Calculated properties

DFT (r2SCAN) gives monoclinic K2PtIn2O6 (space group C2/m) an effective hole mass parallel to b of 2.0 m₀, a hole mass 9° off the a-axis of 3.8 m₀ and a valence-band hole effective mass at an angle of 9° to the reciprocal axis c* of 10 m₀.